DFT results

Na$_2$Lu$_2$SO$_3$ (C2) by PBEsol (remark: doubtful: the cell's symmetry or starting geometry may have kept it from a lower structure) -> average volume per atom 15.2 Å^3/atom
TaSn$_2$S$_6$ (C2/m) by rVV10 -> average volume per atom 23.0 Å^3/atom
MoRuGe$_4$ (P2$_1$/m) by PET-MAD-S 1.6 (machine-learned potential) -> average volume per atom 15.5 Å^3/atom
SrPb$_2$Te$_2$Se (C2) by PBEsol -> average volume per atom 32.5 Å^3/atom
AlGeO$_3$ (P-31m) by rSCAN -> average volume per atom 11.7 Å^3/atom
Hf$_5$Fe$_4$Zn (P4/mmm) by r²SCAN -> average volume per atom 15.7 Å^3/atom
Be3HgSe4 (P-43m) by PBEsol -> average volume per atom 19.6 Å^3/atom
KNa$_2$Au$_3$C$_6$ (C2/m) by SOGGA -> average volume per atom 19.7 Å^3/atom